Calculated properties

According to RPBE//rev-vdW-DF2, CH adsorbed on Si-terminated Mo5Si3(110) (remark: the same calculation in rev-vdW-DF2 missed its lab check) has a formation energy (against CH4(g) and H2(g)) of 1.32 eV.
At the HISS level, O interstitial in amorphous In-Ga-Zn-O (In:Ga:Zn = 10:1:1) (at a site where it rests at charge 0 as a peroxide ion, with O bonded to Ga at 1.86 Å, In at 2.40 Å, and O bonded to Zn at 2.19 Å, In at 2.20 Å, In at 2.22 Å, Fermi level at the conduction band minimum, against ½O2) (remark: a learned potential made the glass; not checked against measurements, and a related check on crystals missed; a single hole may be bound too weakly; one site in one model) shows a formation energy (charge -1) of -0.73 eV.
At the optB88-vdW//rev-vdW-DF2 level, atomic O adsorbed on Ir(111) precovered with 2.9 PF3 per nm² (1.03 nm² cell) (remark: the same calculation in rev-vdW-DF2 missed its lab check on clean surfaces) shows a formation energy (against H2O(g) and H2(g)) of 0.47 eV and a change in adsorption energy from the clean surface (positive if weaker) of 0.07 eV.
At the optB88-vdW//rev-vdW-DF2 level, Mo(NH2)Br(ads) on β-Mo2N(001) (Mo/N-term.) (remark: the same calculation in rev-vdW-DF2 missed its lab check; the program warned about an electronic state) shows a formation energy (against Mo(s), HBr(g), NH3(g) and H2(g)) of -2.41 eV.
At the rev-vdW-DF2 level, CH2NH2 on Si-terminated C54-TiSi2(111) (remark: this method missed its lab check) shows a formation energy (against CH4(g), NH3(g) and H2(g)) of 0.67 eV.
According to RPBE//rev-vdW-DF2, CCHCHCHCO on O-precovered Rh(111) (7.9 O/nm²) (lateral cell area: 1.01 nm²) (remark: the same calculation in rev-vdW-DF2 missed its lab check on clean surfaces; the layer rearranges into a higher form than its reference, and a lower one may exist; the search may have missed a lower arrangement of the layer) has a formation energy (against CH4(g), H2O(g) and H2(g)) of 9.25 eV and a change in adsorption energy from the clean surface (positive if weaker) of 2.09 eV.
According to HISS, interstitial H near the interface of amorphous Al2O3 on amorphous InGaZnO4 (4.5 Å into the amorphous InGaZnO4 from interface 1, bonded to 1 O at charge +1, bonded to 1 Ga at charge -1, Fermi level at the VBM of amorphous InGaZnO4, against H2 molecules) (remark: one site in one model; the H stays a proton, with its electrons on the stack's own atoms; not checked against measurements) has a formation energy (charge 0) of 1.03 eV.
According to r²SCAN, substitutional F on the O site in amorphous In-Zn-O (In:Zn = 2:1) (O site, d(O–Zn) = 1.89, 1.98 Å and d(O–In) = 2.15, 2.18 Å in the defect-free cell, E_F = E_CBM, chemical potentials from ½F2 and ½O2) (remark: a learned potential made the glass; not checked against measurements; one site in one model; in a larger cell the conduction band may take its electrons) has a formation energy (charge -1) of 1.29 eV.
According to r²SCAN+rVV10//rev-vdW-DF2, CHCCHCHC adsorbed on Al-terminated θ-CuAl2(001) (remark: the same calculation in rev-vdW-DF2 missed its lab check) has a formation energy (against CH4(g) and H2(g)) of 6.37 eV.
According to HSE, interstitial O in amorphous Ga-Zn oxide (Ga:Zn = 5:1) (at a site where it rests at charge 0 as a peroxide ion, with O bonded to Ga at 1.89 Å, and O bonded to Ga at 1.93 Å, Ga at 1.96 Å, Fermi level at the conduction band minimum, against ½O2) (remark: a learned potential made the glass; not checked against measurements, and a related check on crystals missed; one site in one model) has a formation energy (charge 0) of 0.94 eV and a formation energy (charge -2) of -1.68 eV.
At the DD-PBE0 level, a self-trapped hole center in the peroxide configuration (q = +2) in amorphous In-Ga-Zn oxide (3:1:2 cation ratio) (on atoms within a few Å of an O site at the top of the valence band, originally bonded to Zn at 1.97 Å, Zn at 1.99 Å, In at 2.09 Å, Zn at 2.17 Å, Fermi level at the conduction band minimum, against the perfect film) (remark: a learned potential made the glass; not checked against measurements, and a related check on crystals missed; one site in one model) shows a formation energy (charge +2) of 3.72 eV.
According to RPBE//rev-vdW-DF2, Rh(PF3) adsorbed on Al/Rh-terminated RhAl(110) (remark: the same calculation in rev-vdW-DF2 missed its lab check) has a formation energy (against Rh(s), HF(g), PH3(g) and H2(g)) of -1.52 eV.
At the r²SCAN+rVV10//rev-vdW-DF2 level, Al* on Mo(111) (remark: the same calculation in rev-vdW-DF2 missed its lab check) shows a formation energy (against Al(s)) of -1.51 eV.
According to r²SCAN+rVV10//rev-vdW-DF2, CH2CCHC on O-precovered Ru(0001) (9.8 O/nm²) (lateral cell area: 1.02 nm²) (remark: the same calculation in rev-vdW-DF2 missed its lab check on clean surfaces; the layer rearranges into a higher form than its reference, and a lower one may exist) has a formation energy (against CH4(g) and H2(g)) of 5.20 eV and a change in adsorption energy from the clean surface (positive if weaker) of 1.49 eV.
At the RPBE//rev-vdW-DF2 level, CHNC(CH3)NC_ads on nickel (111) (remark: the same calculation in rev-vdW-DF2 missed its lab check) shows a formation energy (against CH4(g), NH3(g) and H2(g)) of 7.07 eV.
According to optB88-vdW//rev-vdW-DF2, surface-bound CH2C on silicon-terminated NiSi2(111) (remark: the same calculation in rev-vdW-DF2 missed its lab check) has a formation energy (against CH4(g) and H2(g)) of 2.74 eV.
At the DD-PBE0 level, interstitial O in non-crystalline In-Zn oxide of metal ratio In:Zn = 5:1 (peroxo site, q = 0 geometry: d(O–Zn) = 1.95 Å, d(O–In) = 2.36 Å, d(O′–Zn) = 2.12 Å, d(O′–In) = 2.15 Å, E_F = E_C, vs. ½O2) (remark: a learned potential made the glass; not checked against measurements, and a related check on crystals missed; one site in one model) shows a formation energy (charge 0) of 0.45 eV and a formation energy (charge -2) of -0.71 eV.
According to RPBE//rev-vdW-DF2, surface-bound CH2NHC on silicon-terminated CoSi2(111) (remark: the same calculation in rev-vdW-DF2 missed its lab check) has a formation energy (against CH4(g), NH3(g) and H2(g)) of 3.70 eV.
According to HSE, self-trapped holes (peroxide, charge state +2) in amorphous Ga-Zn-O (Ga:Zn = 1:5) (within a few Å of an O site at the valence band maximum, originally coordinated to three Zn atoms at 1.89, 1.90 and 1.92 Å, Fermi level at the CBM, referenced to the defect-free film) (remark: a learned potential made the glass; not checked against measurements, and a related check on crystals missed; one site in one model) has a formation energy (charge +2) of 3.83 eV.
At the r²SCAN+rVV10 level, an O vacancy near the interface between amorphous HfO2 and monolayer WSe2, HfO2 on top (within amorphous HfO2 at 4.2 Å from interface 2, bonded neighbors of site: 3 Hf, E_F − E_V(monolayer WSe2) = 0, vs. molecular O2) (remark: one site in one model; not converged with the cell's size; not checked against measurements) shows a formation energy (charge 0) of 6.62 eV.
At the HISS level, an interstitial O2 molecule in amorphous In2O3 (at a site beside a void where it rests at charge 0 as a triplet O2 molecule, with O bonded to no metal, and O bonded to no metal, Fermi level at the conduction band minimum, against O2 gas) (remark: a learned potential made the glass; not checked against measurements, and a related check on crystals missed; without dispersion; one site in one model; includes a lasting rearrangement of the glass) shows a formation energy (charge -2) of 0.35 eV.
At the r²SCAN+rVV10//rev-vdW-DF2 level, surface-bound RuCl2(CO)2 on aluminum-terminated RuAl(100) (remark: the same calculation in rev-vdW-DF2 missed its lab check) shows a formation energy (against Ru(s), CH4(g), H2O(g), HCl(g) and H2(g)) of -0.10 eV.
According to rev-vdW-DF2, SiH2I adsorbed on the silicon-terminated (112) face of tetragonal MoSi2 already carrying 16.9 silicon adatoms per square nanometer (lateral cell area: 1.24 nm²) (remark: this method missed its lab check on clean surfaces; the surface itself rearranges; the layer rearranges into a lower form than its reference; the layer has a lower arrangement that the search missed) has a formation energy (against SiH4(g), HI(g) and H2(g)) of -1.81 eV and a change in adsorption energy from the clean surface (positive if weaker) of -0.09 eV.
According to DD-PBE0, O interstitial in amorphous In-Ga-Zn-O (In:Ga:Zn = 2:1:2) (at a site where it rests at charge 0 as a peroxide ion, with O bonded to Ga at 1.88 Å, Zn at 2.01 Å, and O bonded to In at 2.12 Å, Zn at 2.16 Å, In at 2.50 Å, Fermi level at the conduction band minimum, against ½O2) (remark: a learned potential made the glass; not checked against measurements, and a related check on crystals missed; one site in one model) has a formation energy (charge 0) of 0.99 eV and a formation energy (charge -2) of -1.36 eV.
According to rev-vdW-DF2, Cu(P(CH3)3)Cp adsorbed on Cu(111) (remark: this method missed its lab check) has a formation energy (against Cu(P(CH3)3)Cp(g)) of -1.20 eV and a formation energy (against Cu(s), CH4(g), PH3(g) and H2(g)) of 6.50 eV.
At the HSE level, interstitial-type H defect near the boundary of non-crystalline SiO2 on non-crystalline InGaZnO4 (site in a-SiO2 at 6.0 Å from interface no. 2, bound to 1 O in the +1 state and to 1 Si in the -1 state, Fermi energy at the a-InGaZnO4 valence band edge, vs. H2 molecules) (remark: one site in one model; its depth differs with its charge; not checked against measurements) shows a formation energy (charge +1) of -3.85 eV and a formation energy (charge -1) of 5.45 eV.
At the r²SCAN+rVV10//rev-vdW-DF2 level, Ir(CH3CH(CH2)CH3)F5 adsorbed on the Al/Ir-terminated IrAl(110) surface (remark: the same calculation in rev-vdW-DF2 missed its lab check; a bond is so stretched that an adsorbate may be little more than its pieces; some starts fell apart, so it may be short-lived) shows a formation energy (against Ir(s), CH4(g), HF(g) and H2(g)) of 2.68 eV.
According to r²SCAN, a substitutional fluorine impurity (F_O) in low-density (4.75 g cm⁻³) amorphous InGaZnO4 (on O site, pre-defect bond distances to Zn/In/In = 2.06/2.07/2.09 Å, E_C − E_F = 0, w.r.t. ½F2 and ½O2) (remark: a learned potential made the glass; not checked against measurements; one site in one model) has a formation energy (charge +1) of -1.09 eV and a formation energy (charge -1) of -0.77 eV.
According to HISS, substitutional F at the O site in a-InGaZnO with In:Ga:Zn = 4:1:1 (on a threefold O site with In neighbors at 2.08, 2.12 and 2.13 Å in the pristine host, Fermi energy at the conduction band edge, with respect to ½F2 and ½O2) (remark: a learned potential made the glass; not checked against measurements; one site in one model; the ion has left its site, so it's more like an interstitial near a neutral vacancy; includes a lasting rearrangement of the glass) has a formation energy (charge -1) of 0.08 eV.
At the r²SCAN level, interstitial-type O defect near the boundary of non-crystalline Al2O3 on non-crystalline InGa3Zn2O8 (on the a-InGa3Zn2O8 side, 1.6 Å from interface 2, bonds: 1 O at charge +2, 2 Ga and 1 Zn at charge -2, Fermi level at the valence band maximum of a-InGa3Zn2O8, chemical potential from O2 molecules) (remark: one site in one model; includes a wider rearrangement of the stack; not checked against measurements) shows a formation energy (charge -1) of 1.80 eV and a formation energy (charge -2) of 2.32 eV.
At the HSE level, an O vacancy capturing one H in amorphous In-Zn-O (In:Zn = 1:5) (averaged over 5 sites coordinated by 1 In and 3 Zn, E_F at the CBM, referenced to ½O2 and ½H2) (remark: a learned potential made the glass; not checked against measurements; some of its traps are shallow in r2SCAN, and may ionise in a larger cell) shows a formation energy (charge -1) of 4.16 eV.
According to DD-PBE0, Cl interstitial in amorphous In-Ga-Zn-O (In:Ga:Zn = 2:1:1) (at a site where it rests at charge -1 as a chloride ion, with Cl bonded to In at 2.62 Å, In at 2.65 Å, In at 2.77 Å, In at 2.96 Å, In at 2.97 Å, Fermi level at the conduction band minimum, against ½Cl2) (remark: a learned potential made the glass; not checked against measurements; one site in one model) has a formation energy (charge -1) of -0.53 eV.